formula; symmetry; system; method; lowest principal value of the elastic dipole (positive if it expands the crystal) (charge 0) [eV]; middle principal value of the elastic dipole (positive if it expands the crystal) (charge 0) [eV]; highest principal value of the elastic dipole (positive if it expands the crystal) (charge 0) [eV]
diamond cubic Si; Fd-3m; interstitial O next to interstitial O, in its lowest form at each charge; HSE; 4.8; 12.1; 19.7